Computed values

Within RPBE, O diffusion along the coincidence interface of Mo(110) with β-Si3N4(0001) (matched at 15:2 surface cells, rotated by 19.5°, Si3N4 strained by 3.6% and 1.5%) (remark: the same calculation in r2SCAN missed its lab check; an idealized interface; metastable, as the host can rebuild around the defect; some host atoms leave their sites in the lowest form) is found to have an energy of O in the interstitial position above its ground-state configuration there of 0.00 eV.
oxygen diffusion along the CSL heterointerface of Cu(111) and Ru(0001) (matched at 13:12 surface cells, rotated by 16.1°, Ru strained by -2.7% and -2.7%) was studied in r²SCAN (remark: this method missed its lab check; an idealized interface), where its energy of O in the interstitial position above its ground-state configuration there equals 0.00 eV.